Simulation summary

Crystal & Space group & System & Theory & Result \\
\hline
Ca2CdBi2 & Cmc21, orthorhombic & In(Cd), 1 in every 6 substituted & HSE06 & calculated gap between filled and empty levels 0.000 eV \\
Cs2Ca2PAs & P4mm, tetragonal & La(Ca), 1 in every 8 substituted & DD-r²SCANH & calculated gap between filled and empty levels 0.000 eV \\
InSbSe2 & R-3m, rhombohedral & P(Se), 1 in every 14 substituted & r²SCAN+D4+SOC & calculated gap between filled and empty levels 0.000 eV \\
orthorhombic silver aluminate & - & H(O) (2-fold site), 1 in every 16 substituted & PBEsol & calculated gap between filled and empty levels 0.000 eV \\
In2NP & Pmm2, orthorhombic & - & mBEEF & calculated gap between filled and empty levels 0.000 eV \\
wolframite-type MgMoO4 & P2/c & Hf substituting for Mg, 1 in 4 & DSH & calculated gap between filled and empty levels 2.154 eV; net spin moment of the cell 2 μB; largest spin moment on one atom 0.612 μB \\
Ca5CoO6 & C2/m & neutral Ca interstitial, 36-atom cell & LDA & calculated gap between filled and empty levels 0.000 eV \\
As2S5 & C2/c & Sn substituting for As, 1 in 8 & PBEsol0 & calculated gap between filled and empty levels 1.848 eV; net spin moment of the cell 1 μB; largest spin moment on one atom 0.282 μB \\
In3Ga2Al2As7 & P1, triclinic & neutral As(Al) (site 1 of 2), supercell of 28 atoms & PBEsol & calculated gap between filled and empty levels 0.000 eV \\
FrAsH & C2/m, monoclinic & neutral v(H), supercell of 36 atoms & RS-DDH & calculated gap between filled and empty levels 1.218 eV; net spin moment of the cell 1 μB; largest spin moment on one atom 0.233 μB \\
MgCo2V2O8 & C2/m, monoclinic & Sn(V), 1 in every 4 substituted & HSE06 & calculated gap between filled and empty levels 1.354 eV; net spin moment of the cell 13 μB; largest spin moment on one atom 2.935 μB \\
Ga4PAs3 & P3m1 & neutral As vacancy (site 2 of 6), 48-atom cell & r²SCAN & calculated gap between filled and empty levels 0.000 eV \\
YWN2 & Pnma & O substituting for N (next to 3 W and 3 Y), 1 in 16 & HSE06 & calculated gap between filled and empty levels 0.000 eV \\
Sc7AlN8 & Pmmm, orthorhombic & - & AM05 & calculated gap between filled and empty levels 0.025 eV \\
FeSi-type ruthenium monosilicide & P213, cubic & Zn(Si), 1 in every 16 substituted & LDA (VWN) & calculated gap between filled and empty levels 0.000 eV \\
Y3Sc4InN8 & R3m, rhombohedral & neutral v(N) (site 3 of 8), supercell of 48 atoms & r²SCAN & calculated gap between filled and empty levels 0.000 eV \\
In4Al3As2Sb5 & Cm, monoclinic & Pb(In) (site 3 of 4), 1 in every 12 substituted & HSEsol & calculated gap between filled and empty levels 0.000 eV \\
Ag2FeGeSe4 & Pm, monoclinic & - & LDA & calculated gap between filled and empty levels 0.000 eV \\
rock-salt lead telluride & - & Sn(Te), 1 in every 16 substituted & r²SCAN & calculated gap between filled and empty levels 0.000 eV \\
Ge6S3Se2Te & Cm, monoclinic & Al(Ge) (next to 4 S, 1 Se and 1 Te), x_Al = 16.7% & LDA & calculated gap between filled and empty levels 0.000 eV \\
dicopper tin trisulfide & Cc, monoclinic & Ni(Cu) (site 2 of 2), 1 in every 12 substituted & LDA & calculated gap between filled and empty levels 0.000 eV \\
cubic perovskite strontium metasilicate & - & Er(Sr), x_Er = 25% & MGGAC & calculated gap between filled and empty levels 0.000 eV \\
CdHg4Se2Te3 & F222, orthorhombic & - & r²SCAN & calculated gap between filled and empty levels 0.000 eV \\
CdHg2ZnTe4 & R3m, rhombohedral & neutral Hg(Zn), supercell of 32 atoms & PBEsol & calculated gap between filled and empty levels 0.000 eV \\